Calculated properties

compound	symmetry	system	theory	remark	result	measured
rhombohedral Ge1 O3 Ti1	R$\bar{3}$, No. 148	isolated sheet, 2 layers	LDA	-	ionization potential 5.57 eV	-
monoclinic Bi1 S3 Sb1	P2$_{1}$/m, No. 11	isolated sheet, 1 layer	PBE+D3(BJ)	-	ionization potential 5.94 eV	-
tetragonal ordered Ge$_{0.1}$Si$_{0.9}$	I$\bar{4}$, No. 82	B-on-Si substitution (site 1 of 3), 1 in 27	PET-OMat-S (machine-learned potential)	-	substitution energy 0.43 eV	-
Ge2 H1 Si2	-	isolated sheet, with Cl for the outermost H	PBE	-	ionization potential 5.86 eV	-
hexagonal C2 Nb1 Si1	P6$_{3}$mc, No. 186	neutral Nb vacancy defect, 32-atom cell, from the pure elements	r2SCAN	-	formation energy 3.32 eV	-
orthorhombic ordered Ga$_{0.5}$Al$_{0.5}$As$_{0.5}$Sb$_{0.5}$	Pmm2, No. 25	Sn-on-Ga substitution, 1 in 8	PBE+D3	doubtful: it includes the strain energy of another functional's geometry	substitution energy 0.86 eV	-
orthorhombic Fe2 Ni1 Pt1	Pmmm, No. 47	(110) facet, 6.4 Å film	PBEsol	-	mean distance to the nearest neighbour 2.479 Å; distance between the film's outermost nuclei 4.285 Å; shortest distance between two atoms 2.439 Å	-
MgScGaO4	R3m	Au substituting for Mg, 1 in 4	r2SCAN	-	lattice constant a 3.334 Å; lattice constant c 25.29 Å; mean distance from the doped site to its 4 nearest neighbours 2.212 Å; change in volume per atom 2.759 %	-
rhombohedral As1 Ga2 N1	R3m, No. 160	(11$\bar{2}$0) facet, 7.1 Å film	PBE	-	ionization potential 4.91 eV	-
monoclinic ZrO$_{2}$	-	(010) facet, 7.8 Å film	MACE-MPA-0 (machine-learned potential)	doubtful: the cell's symmetry or starting geometry may have kept it from a lower structure	surface energy 2.15 J/m2	ZrO2 (monoclinic, P21/c): mean surface energy = 3.4 J/m² (surface enthalpy, anhydrous surface, averaged over facets, calorimetry on nanoparticles)
ScTaPd2Sn2	R3m	(11-20) surface, 6.7 Å film	MACE-MPA-0 (machine-learned potential)	-	surface energy 1.20 J/m2	-
LaScTaNbO8	C2	-	HSE06	-	calculated band gap 4.98 eV	-
monoclinic C6 Ge2 Si1 Sn3	Cm, No. 8	(010) facet, 15.3 Å film	HSE06@PBE	-	electron affinity 4.29 eV	-
hexagonal Mo1 P1	P$\bar{6}$m2, No. 187	(11$\bar{2}$0) facet, 6.5 Å film	PBE	-	work function 4.55 eV	-
rhombohedral Al4C3	R-3m	(11-20) surface, 5.0 Å film	PET-MAD-S 1.6+D3(BJ) (machine-learned potential)	-	surface energy 2.31 J/m2	-
In2GaN3	Cmc21	(100) surface, 15.6 Å film	PET-OMat-S (machine-learned potential)	-	surface energy 1.39 J/m2	-
monoclinic ordered PbGeSe$_{0.5}$STe$_{1.5}$	Cm, No. 8	-	PBEsol	-	density of states within about 0.4 eV of the Fermi level 0.396 states/eV per atom	-
orthorhombic Hf2 N3 Nb1	Cmcm, No. 63	-	PBEsol	doubtful	density of states within about 0.4 eV of the Fermi level 0.367 states/eV per atom	-
trigonal As2 Ga3 Sb1	P3m1, No. 156	neutral Sb vacancy defect (site 1 of 2), 48-atom cell	PBEsol	-	mean outward shift of the defect site's first shell of neighbours -0.434 Å; largest shift of a host atom 0.661 Å	-
hexagonal Mo1 N2 Nb1	P$\bar{6}$m2, No. 187	(11$\bar{2}$0) facet, 5.8 Å film	PBEsol	-	surface energy 2.55 J/m2	-
vacancy-ordered double perovskite Rb$_{2}$PdCl$_{6}$	-	(111) facet, 11.4 Å film	HSEsol	-	ionization potential 7.73 eV	-
monoclinic Al1 Nb1 O8 Ta1 Y1	P2, No. 3	-	WC	-	calculated band gap 3.34 eV	-
monoclinic Ba2 La1 Nb1 O6	C2/m, No. 12	Ti-on-La substitution, 1 in 4	r2SCAN	doubtful: it includes the strain energy of another functional's geometry	substitution energy 0.97 eV	-
trigonal Ag1 Ni1 Sn2	P$\bar{3}$m1, No. 164	(10$\bar{1}$0) facet, 10.8 Å film	WC	doubtful: it includes the strain energy of another functional's geometry	surface energy 0.98 J/m2	-
rhombohedral Co1 Ni1 Si4	R$\bar{3}$m, No. 166	Sn-on-Si substitution (10-fold site), 1 in 16	PBE	-	density of states within about 0.4 eV of the Fermi level 0.229 states/eV per atom	-
In7Sb7S7P2Te12	R3	far pair	r²SCAN+D4+SOC	doubtful: it includes the strain energy of another functional's geometry	interaction energy of the pair (negative for attraction) 0.818 eV	-
zincblende AlAs	-	-	HSEsol	-	calculated smallest direct gap 2.804 eV	smallest direct gap = 2.9 eV (300 K)
rhombohedral Al2 Ga1 O6 Sc1	R3, No. 146	-	PBE	doubtful: it includes the strain energy of another functional's geometry	formation energy -2.76 eV/atom	-
tetragonal Hf4 N3	I4/mmm, No. 139	P-on-N substitution (site 1 of 2), 16.7% P	AM05	-	density of states within about 0.4 eV of the Fermi level 0.453 states/eV per atom	-
orthorhombic Ru2 Ta1 Ti1	Pmma, No. 51	(100) facet, 6.6 Å film	LDA	-	work function 4.87 eV	-
NaAgSc2Te4	P4/mmm	-	PBE	-	volume 26.9 Å³/atom	-
otavite (CdCO$_{3}$)	-	-	PBEsol	-	static dielectric constant 10.1	-